DFT results

Crystal & Symmetry & System & Functional & Calculated smallest direct gap [eV] \\
\hline
InGaSeTe & No. 186 & free-standing 2D crystal, 3 layers & r2SCAN+D3(BJ) & 1.046 \\
CaGa2SiN4 & I-42m & (100) surface, 12.3 Å film & HISS+SOC & 2.062 \\